[r2SCAN shifted to the HSE06 gap] sodium yttrium uranium sulfide Na3Y2US6 [C2/m]: computed energy difference ΔE (absorption onset minus band gap) = 0.01 eV, optical absorption edge at 10 μm⁻¹ (direct transitions only) = 1.59 eV, direct-transition absorption coefficient α(589 nm) = 4.7 per μm, ideal solar cell efficiency for a 0.5 μm thick absorber with direct absorption only = 32.2 %
[r2SCAN+rVV10 shifted to the HSE06 gap] cinnabar (HgS): computed energy difference ΔE (absorption onset minus band gap) = 0.36 eV, optical absorption edge at 10 μm⁻¹ (direct transitions only) = 3.43 eV, direct-transition absorption coefficient α(589 nm) = 0.00 per μm, ideal solar cell efficiency for a 0.5 μm thick absorber with direct absorption only = 10.7 %
[r2SCAN+rVV10 shifted to the HSE06 gap] barium lanthanum nickel sulfide BaLaNiS3 [Cmcm]: computed energy difference ΔE (absorption onset minus band gap) = 0.24 eV, optical absorption edge at 10 μm⁻¹ (direct transitions only) = 1.95 eV, direct-transition absorption coefficient α(589 nm) = 13 per μm, ideal solar cell efficiency for a 0.5 μm thick absorber with direct absorption only = 22.7 %
[r2SCAN shifted to the HSE06 gap] Ca3P6Si4 [P2_1/m]: computed energy difference ΔE (absorption onset minus band gap) = 1.14 eV, optical absorption edge at 10 μm⁻¹ (direct transitions only) = 2.76 eV, direct-transition absorption coefficient α(589 nm) = 1.7 per μm, ideal solar cell efficiency for a 0.5 μm thick absorber with direct absorption only = 10.0 %
[r2SCAN+U+rVV10 shifted to the HSE06 gap] FePtBr6 [C2/c]: computed energy difference ΔE (absorption onset minus band gap) = 0.06 eV, optical absorption edge at 10 μm⁻¹ (direct transitions only) = 2.61 eV, direct-transition absorption coefficient α(589 nm) = 2.7 per μm, ideal solar cell efficiency for a 0.5 μm thick absorber with direct absorption only = 20.9 %
[r2SCAN shifted to the HSE06 gap] aluminum americium tantalum oxide AlAmTaO5 [C2/c]: computed energy difference ΔE (absorption onset minus band gap) = 0.15 eV, optical absorption edge at 10 μm⁻¹ (direct transitions only) = 1.63 eV, direct-transition absorption coefficient α(589 nm) = 31 per μm, ideal solar cell efficiency for a 0.5 μm thick absorber with direct absorption only = 29.3 %
[r2SCAN+U shifted to the HSE06 gap] SrCaMn2O6 [Pmc21]: computed energy difference ΔE (absorption onset minus band gap) = 0.11 eV, optical absorption edge at 10 μm⁻¹ (direct transitions only) = 2.60 eV, direct-transition absorption coefficient α(589 nm) = 0.00 per μm, ideal solar cell efficiency for a 0.5 μm thick absorber with direct absorption only = 13.6 %
[r2SCAN shifted to the HSE06 gap] O6RuSbSr [P312]: computed energy difference ΔE (absorption onset minus band gap) = 0.07 eV, optical absorption edge at 10 μm⁻¹ (direct transitions only) = 2.96 eV, direct-transition absorption coefficient α(589 nm) = 0.00 per μm, ideal solar cell efficiency for a 0.5 μm thick absorber with direct absorption only = 8.3 %